HfTi₃Se₈ (P1) | DFT-HSE06 | Ti–neighbour distance averaged over the 7 closest atoms: 2.636 Å